SnSSe (space group Cm, No. 8), antimony-for-selenium substitution (Sb_Se) (site 1 of 3), substitution level 1/9 by PBE+D3(BJ) (remark: doubtful) => computed gap between filled and empty levels 0.000 eV
Pb3S2Se (space group P-3m1), Sn substituting for Pb (site 1 of 4), 1 in 18 by PBEsol => computed gap between filled and empty levels 0.097 eV
marcasite-type RuSb2 (space group Pnnm, No. 58), platinum-for-ruthenium substitution (Pt_Ru), substitution level 1/8 by HSE06 => computed gap between filled and empty levels 0.149 eV
ScYN2 (space group P3m1, No. 156) by vdW-DF-C09 => computed gap between filled and empty levels 0.000 eV
TiO2 (space group Fd-3m, No. 227), fluorine-for-oxygen substitution (F_O), doped with 25% fluorine by B3LYP => computed gap between filled and empty levels 0.000 eV
InGaAs2 (space group P3m1), neutral As-on-In antisite (site 2 of 2), 32-atom cell by PBE => computed gap between filled and empty levels 0.000 eV
In3NPAs (space group P3m1, No. 156), tin-for-indium substitution (Sn_In) (next to 1 As and 3 P), doped with 16.7% tin by r2SCAN => computed gap between filled and empty levels 0.000 eV
In4P3Sb (space group P3m1, No. 156), neutral antimony-on-indium antisite (Sb_In) (site 3 of 4), simulation box of 32 atoms by PBE => computed gap between filled and empty levels 0.000 eV
Si2SnGe (space group P-4m2, No. 115), neutral interstitial lithium (Li_i), simulation box of 32 atoms by optB86b-vdW => computed gap between filled and empty levels 0.000 eV
KAuF4 (space group I4/mcm), neutral F vacancy, 24-atom cell by HSE06@PBE => computed gap between filled and empty levels 2.546 eV, net spin moment of the cell 1 μB, largest spin moment on one atom 0.512 μB
Zn3PbSn2P6 (space group P-4m2) by PBE+D3(BJ) => computed gap between filled and empty levels 0.185 eV
AlInCTe (space group R3m, No. 160), neutral indium self-interstitial (In_i), simulation box of 28 atoms by PBEsol => computed gap between filled and empty levels 0.000 eV
chalcopyrite GaCuSe2 (space group I-42d, No. 122) by LDA => computed gap between filled and empty levels 0.157 eV
AlGaInP3 (space group Cm, No. 8), neutral phosphorus vacancy (V_P) (next to 1 Al, 1 Ga and 2 In), simulation box of 36 atoms by PBE => computed gap between filled and empty levels 0.000 eV
Sn2SeS3 (space group R-3m, No. 166), arsenic-for-sulfur substitution (As_S), substitution level 1/12 by optB88-vdW => computed gap between filled and empty levels 0.000 eV
Si6Ge5Sn (space group P3m1, No. 156), neutral germanium-on-silicon antisite (Ge_Si) (site 2 of 6), simulation box of 36 atoms by PBEsol => computed gap between filled and empty levels 0.118 eV
SnBa2 (space group Pnma, No. 62), bismuth-for-tin substitution (Bi_Sn), substitution level 1/8 by PBEsol => computed gap between filled and empty levels 0.000 eV
AlGa5P6 (space group P3m1, No. 156), tin-for-gallium substitution (Sn_Ga) (site 3 of 5), doped with 20% tin by HSE06 => computed gap between filled and empty levels 0.086 eV, largest spin moment on one atom 0.193 μB
Ge2STe (space group Cm), neutral Te interstitial, 36-atom cell by HSE06 => computed gap between filled and empty levels 0.159 eV
SnTe (space group Immm), Al substituting for Sn, under -2% of biaxial strain in the (110) plane, 1 in 16 by PBEsol => computed gap between filled and empty levels 0.000 eV
chalcopyrite AgInSe2 (space group I-42d), Ge substituting for In, 25% Ge by PBEsol => computed gap between filled and empty levels 0.000 eV
AlGaP2 (space group R3m, No. 160), neutral aluminum-on-phosphorus antisite (Al_P) (next to 3 Ga and 1 P), simulation box of 28 atoms by r2SCAN+rVV10 => computed gap between filled and empty levels 0.028 eV
PbSnS2 (space group R-3m), P substituting for S, 1 in 14 by MS2 => computed gap between filled and empty levels 0.000 eV
CdO (space group Fm-3m), neutral O vacancy, 32-atom cell by PBE => computed gap between filled and empty levels 0.160 eV